Compound & Space group & System & Method & Remark & Result & experiment \\
\hline
Au$_{4}$CuInSn$_{6}$ & No. 146 & neutral Au vacancy (site 4 of 4), calculated in a cell of 24 atoms & r2SCAN+SOC & - & electronic density of states near the Fermi level (within about 0.4 eV) 0.389 states/eV per atom & - \\
La$_{3}$SO$_{3}$ & No. 148 & neutral Cu in an interstitial position, calculated in a cell of 28 atoms & r2SCAN & - & computed largest E$_{g}$ near the Fermi energy 1.967 eV; computed HOMO-LUMO energy gap ΔE$_{HL}$ 0.372 eV & - \\
Cd$_{3}$Ga$_{2}$GeO$_{8}$ & No. 8 & - & AM05 & - & computed largest E$_{g}$ near the Fermi energy 0.583 eV; computed HOMO-LUMO energy gap ΔE$_{HL}$ 0.583 eV & - \\
Cd$_{6}$SSe$_{3}$Te$_{2}$ & No. 6 & neutral Cd vacancy (site 5 of 6), pure-element reservoirs, 24-atom supercell & LDA & doubtful: it includes the strain energy of another functional's geometry & ΔE$_{f}$ 3.16 eV & - \\
Pb2HgS3 & C2/m & (010) surface, 14.8 Å film & PBEsol & - & VBM depth below vacuum 4.64 eV & - \\
Mg$_{4}$Pt$_{3}$ & No. 166 & - & r2SCAN & - & ΔE$_{f}$ -0.80 eV atom⁻¹ & - \\
Ba3ScBi2O9 & P-3m1 & - & SCAN & - & electronic density of states near the Fermi level (within about 0.4 eV) 0.100 states/eV per atom & - \\
GeO & Pca21 & Br substituting for O, 1 in 16 & LDA & doubtful: the moment doesn't fit the electron count, so bands are partly filled on this k-mesh & total spin magnetic moment of the cell 0.889 μ_B; max. atomic spin moment m$_{s}$ 0.353 μ_B & - \\
Cu$_{2}$SiS$_{3}$ & No. 43 & O substituting for S (site 3 of 3), on 1 of 12 sublattice sites & r2SCAN & - & energy of substitution -2.07 eV & - \\
vacancy-ordered double perovskite rubidium hexachlorozirconate (111) & - & 11.7 Å thick film & r2SCAN+rVV10 & - & VBM depth below vacuum 7.22 eV & - \\
BaI$_{4}$ (100) & No. 2 & 17.2 Å thick film & optB88-vdW & - & electron affinity (EA) 4.36 eV & - \\
FeNi$_{6}$ & No. 148 & - & r2SCAN+SOC & - & computed bandgap energy 0.00 eV & - \\
A15 niobium-germanium & - & Ag substituting for Nb, on 1 of 24 sublattice sites & r2SCAN & - & electronic density of states near the Fermi level (within about 0.4 eV) 0.839 states/eV per atom & - \\
Ba$_{2}$GeNAs (010) & No. 11 & 8.4 Å thick film & LDA & doubtful: it includes the strain energy of another functional's geometry & specific surface energy 0.63 J/m2 & - \\
bromargyrite (silver bromide) & - & (110) surface, 14.0 Å thick film & PBEsol & - & VBM depth below vacuum 5.35 eV & AgBr (Fm-3m): ionisation energy 6 eV (photoemission threshold) \\
SnGe$_{4}$S$_{4}$Se & No. 8 & neutral S vacancy (site 4 of 4), pure-element reservoirs, 30-atom supercell & rVV10 & - & ΔE$_{f}$ 2.30 eV & - \\
WMo & P4/nmm & (100) surface, 8.9 Å film & r2SCAN & - & specific surface energy 3.29 J/m2 & - \\
SrMg2In9 & P4/mmm & - & LAK & - & electronic density of states near the Fermi level (within about 0.4 eV) 0.403 states/eV per atom & - \\
Y$_{6}$ZnTe$_{2}$ & No. 189 & S substituting for Te, on 1 of 6 sublattice sites & r2SCAN+SOC & doubtful: it includes the strain energy of another functional's geometry & energy of substitution -0.02 eV & - \\
Cr3Si-type triniobium aluminide & - & Be substituting for Al, on 1 of 8 sublattice sites & HSE06 & - & energy of substitution 1.24 eV & - \\
CrPd5Te & P4/mmm & P substituting for Te, 1 in 4 & PBEsol+DMFT & not the ground state & maximum long-time d-shell magnetic moment in the paramagnetic phase 4.522 μ_B; maximum equal-time d-shell moment 4.584 μ_B & - \\
Mn4FePtNi4 & - & (110) film, about 9 Å thick (on the ordered crystal's own axes), with Pd for the outermost Mn & PBEsol & - & net spin moment 1.71 Bohr magnetons per atom & - \\
Sc$_{2}$Co$_{3}$Al & - & (10$\bar{1}$0) surface slab, film thickness ~9 Å, plane indexed on the ordered lattice & HSE12s & doubtful & workfunction 3.20 eV & - \\
YInBi$_{2}$ & No. 123 & - & LDA & - & electronic density of states near the Fermi level (within about 0.2 eV) 0.548 states/eV per atom; avg. Fermi velocity v$_{F}$ 6.705 10⁵ m/s & - \\
Cs2SnBr4I2 & I4/mmm & (101) surface, 12.8 Å film & LDA & - & electron affinity (EA) 5.00 eV & - \\
BaCdP2O7 & P-1 & neutral P vacancy (site 1 of 2), 44-atom cell, from the pure elements & SevenNet-l3i5+D3(BJ) (machine-learned potential) & - & ΔE$_{f}$ 10.76 eV & - \\
Zn$_{2}$SeTe & No. 122 & - & HSE06 & - & atomic volume 25.9 Å³/atom & - \\
TiBi4 & C2/c & Sc substituting for Ti, 1 in 6 & PBEsol & - & lattice parameter along the a axis 9.266 Å; unit-cell parameter b 13.37 Å; length of lattice vector c 5.845 Å; mean dopant-site bond length (CN = 10) 3.011 Å; per-atom volume change ΔV/V$_{0}$ 0.811 % & - \\
Hg$_{2}$Zn$_{3}$S$_{3}$Se$_{2}$ & No. 160 & - & r2SCAN & - & lattice parameter along the a axis 3.991 Å; length of lattice vector c 50.40 Å & - \\
MgMnSn & P4/nmm & Pb substituting for Sn, 1 in 8 & PBEsol & - & electronic density of states near the Fermi level (within about 0.4 eV) 0.653 states/eV per atom; spin polarisation in the vicinity of the Fermi level -22.47 %; total spin magnetic moment of the cell 18.79 μ_B; max. atomic spin moment m$_{s}$ 2.573 μ_B & - \\
Li$_{4}$OBr$_{2}$ (100) & No. 139 & 5.8 Å thick film & HSE06 & - & electron affinity (EA) 1.72 eV & - \\
Ru$_{2}$CoAl$_{3}$ & No. 69 & Zn substituting for Al (next to 2 Co and 6 Ru), on 1 of 12 sublattice sites & r2SCAN+rVV10+SOC & - & energy of substitution 1.69 eV & - \\